Calculated properties

We ran HSE06+D3(BJ) on Ag2Ga2S3Te (P3m1) and found that its computed band-gap energy is 0.00 eV.
When trigonal HfZrSe₃Te (No. 156) ((0001) in-plane biaxial strain of -1%) is calculated with HSE06 hybrid DFT, the computed band-gap energy is 0.00 eV.
When tetragonal CsLi₂TeBr (No. 107) (constrained to the CsLi₂TeCl lattice) is calculated with HSE06 hybrid DFT, the computed band-gap energy is 3.53 eV.
We ran r2SCAN meta-GGA on rhombohedral MgCdO₂ (No. 160) ((0001) in-plane biaxial strain of +1.2%) and found that its computed band-gap energy is 1.20 eV.